Calculated properties

An O atom (bonded to 2 In and 1 Ga; 2.68 Å from the defect) at interstitial H (charge +1; as a hydroxyl; nearest metals In at 2.7 Å, In at 2.7 Å, In at 2.9 Å, Zn at 3.1 Å and In at 3.1 Å) in amorphous oxide with a metal composition of In:Ga:Zn = 10:1:1 was studied in LAK on r²SCAN geometries (remark: such values missed their lab check; a learned potential made the glass), where its ¹⁷O NMR quadrupolar coupling parameter C_Q equals -3.86 MHz.
Within LAK on r²SCAN geometries, an In atom (bonded to 6 O; 3.77 Å from the defect) at an O vacancy (charge +2; the missing O was bonded to 2 In and 1 Ga; nearest metals Ga at 2.0 Å, In at 2.3 Å, In at 2.5 Å, Ga at 2.7 Å and In at 3.0 Å) in amorphous indium-gallium oxide (2:1 In:Ga) (remark: such values missed their lab check, which had only other elements; a learned potential made the glass) is found to have a ¹¹⁵In quadrupolar coupling constant C_Q of 278 MHz.